Calculated properties

A (100)-oriented surface of Cu3Au-type VPt₃ (outermost layer VPt, subsurface 2 Pt) was studied in r2SCAN, where its vacuum work function equals 5.03 eV.
A (112̄0)-oriented surface of SrSc₃(BO₃)₄ (space group R32) (outermost layer O, subsurface 2 O and Sc) was studied in r2SCAN, where its vacuum work function equals 6.11 eV.
A (001)-oriented surface of intermetallic LaZn₂Al (space group Cmcm) (outermost layer a half layer of Zn, subsurface LaAl) was studied in r2SCAN, where its vacuum work function equals 3.53 eV.
A (100)-oriented surface of B2 ScCu (space group Pm3̄m) (outermost layer Sc, subsurface Cu) was studied in r2SCAN, where its vacuum work function equals 3.49 eV.
A (0001)-oriented surface of zirconium oxide (Zr₄O) (space group R3̄) (outermost layer a half layer of O, subsurface 3 Zr, O, 3 Zr and O) was studied in r2SCAN, where its vacuum work function equals 4.15 eV.
Within r2SCAN, a (111)-oriented surface of B2 LaMg (space group Pm3̄m) (outermost layer Mg, subsurface La) is found to have a vacuum work function of 3.34 eV.
A (101̄1)-oriented surface of intermetallic Hf₃NbAl₈ (space group R3m) (outermost layer a half layer of Al, subsurface Hf, 3 Al, Hf, Al and Nb) was studied in r2SCAN, where its vacuum work function equals 4.10 eV.
Within r2SCAN, a (100)-oriented surface of ordered ScIn₀.₂₅Al₀.₇₅ (space group Pmma) (outermost layer Sc₂Al₂, subsurface Sc₂InAl) is found to have a vacuum work function of 3.99 eV.